DFT results

beta-silicon nitride, +2% biaxial strain parallel to (10-10) by PET-OMat-S+D3(BJ) (machine-learned potential) => energy difference ΔE with respect to the unstrained lattice 11.86 meV per atom, average in-plane stress (σxx + σyy)/2 (tensile > 0) 8.865 GPa
rutile (titania), +1% [001] uniaxial strain by PET-OMAD-S (machine-learned potential) => energy difference ΔE with respect to the unstrained lattice 1.107 meV per atom, uniaxial stress σ (positive in tension) 3.509 GPa
W2MoO9 (Cmmm, orthorhombic), +0.5% biaxial strain parallel to (001) by DFT-PBE => energy difference ΔE with respect to the unstrained lattice 0.866 meV per atom, average in-plane stress (σxx + σyy)/2 (tensile > 0) 2.155 GPa
ZrWC2 (P-6m2, hexagonal), +1% biaxial strain parallel to (0001) by PET-OMat-S (machine-learned potential) => energy difference ΔE with respect to the unstrained lattice 4.212 meV per atom, average in-plane stress (σxx + σyy)/2 (tensile > 0) 5.678 GPa